Relaxed structures from a DFT study of SiH2I2 adsorbed on bare Ti(0001)

They can include metastable forms and reference structures, such as a clean host or a free molecule. Learned potentials proposed many of the starting structures, and made any amorphous part.

A slab (H2I2SiTi64, net moment 4.5 μB), relaxed in r2SCAN+rVV10 with the first 32 atoms held:
69
Lattice="11.7103 0 0 -5.8552 10.1414 0 0 0 28" pbc="T T F"
Ti 0 1.69 5
Ti 2.928 1.69 5
Ti 5.855 1.69 5
Ti 8.783 1.69 5
Ti -1.464 4.226 5
Ti 1.464 4.226 5
Ti 4.391 4.226 5
Ti 7.319 4.226 5
Ti -2.928 6.761 5
Ti 0 6.761 5
Ti 2.928 6.761 5
Ti 5.855 6.761 5
Ti -4.391 9.296 5
Ti -1.464 9.296 5
Ti 1.464 9.296 5
Ti 4.391 9.296 5
Ti 1.464 0.845 7.313
Ti 4.391 0.845 7.313
Ti 7.319 0.845 7.313
Ti 10.246 0.845 7.313
Ti 0 3.381 7.313
Ti 2.928 3.381 7.313
Ti 5.855 3.381 7.313
Ti 8.783 3.381 7.313
Ti -1.464 5.916 7.313
Ti 1.464 5.916 7.313
Ti 4.391 5.916 7.313
Ti 7.319 5.916 7.313
Ti -2.928 8.451 7.313
Ti 0 8.451 7.313
Ti 2.928 8.451 7.313
Ti 5.855 8.451 7.313
Ti 1.466 4.018 9.622
Ti -0.177 6.857 9.624
Ti 3.098 6.851 9.58
Ti 5.865 1.691 9.73
Ti 8.79 1.681 9.749
Ti 7.321 4.227 9.749
Ti -4.392 9.293 9.692
Ti -0.082 1.709 9.826
Ti 2.999 1.708 9.813
Ti -1.345 4.29 9.75
Ti 4.274 4.27 9.802
Ti -2.948 6.68 9.826
Ti 5.876 6.691 9.772
Ti 1.446 9.161 9.799
Ti -1.41 9.342 9.813
Ti 4.343 9.344 9.771
Ti 1.478 5.923 11.392
Ti 1.466 0.807 11.935
Ti 7.311 0.802 11.911
Ti 5.822 3.386 11.913
Ti 8.877 3.428 11.922
Ti 5.835 8.438 11.878
Ti -2.963 8.473 11.935
Ti 10.193 0.821 12.011
Ti 4.45 0.877 11.99
Ti 7.272 5.875 12.008
Ti 0.01 3.481 12.134
Ti -1.377 5.87 12.138
Ti 4.295 5.933 12.059
Ti 2.896 8.351 12.055
Ti 2.871 3.476 12.158
Ti 0.051 8.347 12.156
H -1.51 4.195 13.152
Si 1.746 6.077 13.658
I 1.415 2.244 14.357
I -1.743 7.708 14.358
H 1.725 6.064 15.152

A slab (H2I2SiTi64, net moment 5.4 μB), relaxed in r2SCAN+rVV10 with the first 32 atoms held:
69
Lattice="11.7103 0 0 -5.8552 10.1414 0 0 0 28" pbc="T T F"
Ti 0 1.69 5
Ti 2.928 1.69 5
Ti 5.855 1.69 5
Ti 8.783 1.69 5
Ti -1.464 4.226 5
Ti 1.464 4.226 5
Ti 4.391 4.226 5
Ti 7.319 4.226 5
Ti -2.928 6.761 5
Ti 0 6.761 5
Ti 2.928 6.761 5
Ti 5.855 6.761 5
Ti -4.391 9.296 5
Ti -1.464 9.296 5
Ti 1.464 9.296 5
Ti 4.391 9.296 5
Ti 1.464 0.845 7.313
Ti 4.391 0.845 7.313
Ti 7.319 0.845 7.313
Ti 10.246 0.845 7.313
Ti 0 3.381 7.313
Ti 2.928 3.381 7.313
Ti 5.855 3.381 7.313
Ti 8.783 3.381 7.313
Ti -1.464 5.916 7.313
Ti 1.464 5.916 7.313
Ti 4.391 5.916 7.313
Ti 7.319 5.916 7.313
Ti -2.928 8.451 7.313
Ti 0 8.451 7.313
Ti 2.928 8.451 7.313
Ti 5.855 8.451 7.313
Ti 4.394 4.018 9.627
Ti 6.03 6.831 9.608
Ti 2.764 6.856 9.614
Ti 0.007 1.676 9.716
Ti -1.47 9.314 9.731
Ti 2.858 1.7 9.799
Ti 5.939 1.692 9.784
Ti 8.783 1.671 9.755
Ti -1.461 4.239 9.784
Ti 1.577 4.277 9.783
Ti 7.21 4.268 9.812
Ti -2.892 6.683 9.817
Ti -0.037 6.696 9.778
Ti 4.396 9.162 9.809
Ti -4.443 9.334 9.764
Ti 1.508 9.345 9.797
Ti 4.383 5.914 11.432
Ti 10.295 0.826 11.936
Ti 4.396 0.905 11.942
Ti 0.068 3.372 11.895
Ti -0.004 8.442 11.896
Ti -2.949 8.462 11.897
Ti 1.429 0.833 11.978
Ti 8.737 3.366 11.953
Ti 1.547 5.932 12.027
Ti 5.835 8.33 12.037
Ti 7.309 0.873 12.051
Ti 2.988 3.434 12.108
Ti 5.752 3.429 12.078
Ti -1.419 5.909 12.086
Ti 7.206 5.958 12.096
Ti 2.926 8.336 12.102
H 4.389 2.474 13.112
Si 4.394 6.048 13.71
I 8.878 0.054 14.301
I 8.741 4.97 14.322
H 4.413 6.089 15.204

A slab (H2I2SiTi64, net moment 6.4 μB), relaxed in r2SCAN+rVV10 with the first 32 atoms held:
69
Lattice="11.7103 0 0 -5.8552 10.1414 0 0 0 28" pbc="T T F"
Ti 0 1.69 5
Ti 2.928 1.69 5
Ti 5.855 1.69 5
Ti 8.783 1.69 5
Ti -1.464 4.226 5
Ti 1.464 4.226 5
Ti 4.391 4.226 5
Ti 7.319 4.226 5
Ti -2.928 6.761 5
Ti 0 6.761 5
Ti 2.928 6.761 5
Ti 5.855 6.761 5
Ti -4.391 9.296 5
Ti -1.464 9.296 5
Ti 1.464 9.296 5
Ti 4.391 9.296 5
Ti 1.464 0.845 7.313
Ti 4.391 0.845 7.313
Ti 7.319 0.845 7.313
Ti 10.246 0.845 7.313
Ti 0 3.381 7.313
Ti 2.928 3.381 7.313
Ti 5.855 3.381 7.313
Ti 8.783 3.381 7.313
Ti -1.464 5.916 7.313
Ti 1.464 5.916 7.313
Ti 4.391 5.916 7.313
Ti 7.319 5.916 7.313
Ti -2.928 8.451 7.313
Ti 0 8.451 7.313
Ti 2.928 8.451 7.313
Ti 5.855 8.451 7.313
Ti 0.011 1.686 9.67
Ti 8.727 1.719 9.748
Ti -1.54 4.218 9.729
Ti 4.412 4.201 9.734
Ti 1.546 4.279 9.694
Ti -2.911 6.823 9.746
Ti 4.401 9.223 9.688
Ti 1.521 9.318 9.742
Ti 5.82 1.636 9.777
Ti 2.883 1.715 9.833
Ti 7.377 4.193 9.83
Ti 0.037 6.686 9.759
Ti 5.886 6.731 9.752
Ti 2.922 6.77 9.769
Ti -4.401 9.333 9.839
Ti -1.495 9.3 9.785
Ti 10.224 0.742 11.806
Ti 0.094 3.502 11.793
Ti -1.476 5.907 11.925
Ti 4.4 5.883 11.945
Ti 7.378 5.912 11.94
Ti 0.023 8.435 11.878
Ti 7.308 0.805 12.004
Ti 4.368 0.854 12.032
Ti 5.833 3.376 11.964
Ti 2.934 3.463 12.001
Ti 1.515 5.916 12.011
Ti -2.942 8.415 12.045
Ti 2.936 8.443 11.95
Ti 5.811 8.401 11.956
Ti 1.306 0.945 12.078
Ti 8.976 3.273 12.161
H 2.982 5.107 13.062
Si -0.521 2.08 13.713
I 2.869 0.018 14.303
I 7.161 2.53 14.301
H -0.614 2.033 15.205

A slab (H2I2SiTi64, net moment 6.2 μB), relaxed in r2SCAN+rVV10 with the first 32 atoms held:
69
Lattice="11.7103 0 0 -5.8552 10.1414 0 0 0 28" pbc="T T F"
Ti 0 1.69 5
Ti 2.928 1.69 5
Ti 5.855 1.69 5
Ti 8.783 1.69 5
Ti -1.464 4.226 5
Ti 1.464 4.226 5
Ti 4.391 4.226 5
Ti 7.319 4.226 5
Ti -2.928 6.761 5
Ti 0 6.761 5
Ti 2.928 6.761 5
Ti 5.855 6.761 5
Ti -4.391 9.296 5
Ti -1.464 9.296 5
Ti 1.464 9.296 5
Ti 4.391 9.296 5
Ti 1.464 0.845 7.313
Ti 4.391 0.845 7.313
Ti 7.319 0.845 7.313
Ti 10.246 0.845 7.313
Ti 0 3.381 7.313
Ti 2.928 3.381 7.313
Ti 5.855 3.381 7.313
Ti 8.783 3.381 7.313
Ti -1.464 5.916 7.313
Ti 1.464 5.916 7.313
Ti 4.391 5.916 7.313
Ti 7.319 5.916 7.313
Ti -2.928 8.451 7.313
Ti 0 8.451 7.313
Ti 2.928 8.451 7.313
Ti 5.855 8.451 7.313
Ti 2.914 1.607 9.744
Ti 8.8 1.636 9.737
Ti -2.923 6.65 9.658
Ti 2.925 6.739 9.693
Ti -4.508 9.376 9.679
Ti -1.343 9.362 9.661
Ti 0.005 1.755 9.781
Ti 5.866 1.758 9.772
Ti 1.442 4.226 9.77
Ti 4.426 4.204 9.782
Ti 7.267 4.239 9.776
Ti -1.419 4.252 9.772
Ti -0.07 6.812 9.812
Ti 5.935 6.827 9.809
Ti 1.458 9.242 9.777
Ti 4.407 9.236 9.796
Ti -2.921 8.537 11.63
Ti 4.391 0.85 11.94
Ti 7.307 0.804 11.932
Ti 2.918 3.329 11.896
Ti 8.788 3.332 11.861
Ti 1.499 5.96 11.945
Ti 4.37 5.966 11.929
Ti 2.926 8.406 11.932
Ti 1.442 0.836 12.008
Ti 10.292 0.791 11.97
Ti 7.414 5.936 12.047
Ti -0.012 3.368 12.05
Ti 5.869 3.351 12.07
Ti -1.56 5.956 12.064
Ti -0.094 8.483 12.053
Ti 5.971 8.487 12.103
H -0.001 0.041 13.097
Si -2.955 7.439 13.762
I 0.101 5.133 14.278
I 5.75 5.145 14.274
H -2.965 7.487 15.256

A slab (H2I2SiTi64, net moment 9.2 μB), relaxed in rev-vdW-DF2 with the first 32 atoms held:
69
Lattice="11.6682 0 0 -5.8341 10.1049 0 0 0 27.8992" pbc="T T F"
Ti 0 1.684 4.982
Ti 2.917 1.684 4.982
Ti 5.834 1.684 4.982
Ti 8.751 1.684 4.982
Ti -1.459 4.211 4.982
Ti 1.459 4.211 4.982
Ti 4.375 4.211 4.982
Ti 7.293 4.211 4.982
Ti -2.917 6.737 4.982
Ti 0 6.737 4.982
Ti 2.917 6.737 4.982
Ti 5.834 6.737 4.982
Ti -4.375 9.262 4.982
Ti -1.459 9.262 4.982
Ti 1.459 9.262 4.982
Ti 4.375 9.262 4.982
Ti 1.459 0.842 7.287
Ti 4.375 0.842 7.287
Ti 7.293 0.842 7.287
Ti 10.209 0.842 7.287
Ti 0 3.369 7.287
Ti 2.918 3.369 7.287
Ti 5.834 3.369 7.287
Ti 8.751 3.369 7.287
Ti -1.459 5.895 7.287
Ti 1.459 5.895 7.287
Ti 4.375 5.895 7.287
Ti 7.293 5.895 7.287
Ti -2.917 8.421 7.287
Ti 0 8.421 7.287
Ti 2.918 8.421 7.287
Ti 5.834 8.421 7.287
Ti 5.821 1.614 9.636
Ti -0.052 1.685 9.626
Ti 4.34 4.164 9.599
Ti -1.501 4.28 9.593
Ti 1.602 4.35 9.589
Ti 4.395 9.122 9.632
Ti 8.657 1.709 9.652
Ti -0.007 6.688 9.682
Ti 5.93 6.664 9.669
Ti -2.92 6.773 9.653
Ti 2.865 6.836 9.673
Ti -4.413 9.316 9.733
Ti -1.569 9.288 9.73
Ti 1.522 9.35 9.699
Ti 2.81 1.782 9.766
Ti 7.355 4.198 9.754
Ti 0.187 3.527 11.613
Ti 10.134 0.692 11.702
Ti 5.72 3.382 11.768
Ti 4.342 5.863 11.754
Ti 0.003 8.459 11.78
Ti 1.291 0.912 11.948
Ti 4.39 0.926 11.865
Ti 7.265 0.919 11.942
Ti 9.124 3.237 11.927
Ti -1.464 5.897 11.856
Ti 1.507 5.99 11.921
Ti -2.994 8.297 11.918
Ti 5.83 8.276 11.87
Ti 2.853 8.464 11.916
Ti 2.902 3.481 11.993
Ti 7.364 5.801 11.965
H 2.968 5.186 12.985
Si -0.51 2.089 13.543
I 7.307 3.447 14.052
I -2.886 10.079 14.12
H -0.581 2.15 15.048

A slab (H2I2SiTi64, net moment 2.7 μB), relaxed in vdW-DF2 with the first 32 atoms held:
69
Lattice="11.8977 0 0 -5.9488 10.3037 0 0 0 28.448" pbc="T T F"
Ti 0 1.717 5.08
Ti 2.975 1.717 5.08
Ti 5.949 1.717 5.08
Ti 8.924 1.717 5.08
Ti -1.487 4.294 5.08
Ti 1.487 4.294 5.08
Ti 4.461 4.294 5.08
Ti 7.436 4.294 5.08
Ti -2.975 6.869 5.08
Ti 0 6.869 5.08
Ti 2.975 6.869 5.08
Ti 5.949 6.869 5.08
Ti -4.461 9.445 5.08
Ti -1.487 9.445 5.08
Ti 1.487 9.445 5.08
Ti 4.461 9.445 5.08
Ti 1.487 0.859 7.43
Ti 4.461 0.859 7.43
Ti 7.436 0.859 7.43
Ti 10.41 0.859 7.43
Ti 0 3.435 7.43
Ti 2.975 3.435 7.43
Ti 5.949 3.435 7.43
Ti 8.924 3.435 7.43
Ti -1.487 6.011 7.43
Ti 1.487 6.011 7.43
Ti 4.461 6.011 7.43
Ti 7.436 6.011 7.43
Ti -2.975 8.586 7.43
Ti 0 8.586 7.43
Ti 2.975 8.586 7.43
Ti 5.949 8.586 7.43
Ti 0.041 1.678 9.786
Ti -1.588 4.308 9.804
Ti 1.561 4.334 9.827
Ti 4.444 4.304 9.806
Ti -0.015 6.776 9.847
Ti 5.922 6.85 9.821
Ti -2.953 6.937 9.823
Ti 4.455 9.398 9.838
Ti 1.537 9.461 9.796
Ti 5.935 1.702 9.883
Ti 2.972 1.756 9.923
Ti 8.919 1.793 9.884
Ti 7.477 4.258 9.924
Ti 2.924 6.9 9.884
Ti -4.467 9.451 9.933
Ti -1.538 9.496 9.946
Ti -0.01 3.507 11.932
Ti 10.429 0.821 12.019
Ti 7.437 6.061 12.023
Ti 0.065 8.549 11.982
Ti 7.455 0.751 12.061
Ti 5.845 3.504 12.064
Ti -1.527 5.998 12.053
Ti 1.479 6.03 12.136
Ti 4.424 6.002 12.057
Ti 5.925 8.51 12.082
Ti 2.943 8.609 12.089
Ti 1.432 0.923 12.174
Ti 4.521 0.935 12.192
Ti 9.055 3.424 12.221
Ti 3.001 3.523 12.155
Ti -2.991 8.492 12.168
H 2.976 5.217 13.193
Si -0.207 2.009 13.938
I 7.176 2.474 14.432
I -2.858 10.21 14.522
H -0.275 1.993 15.433
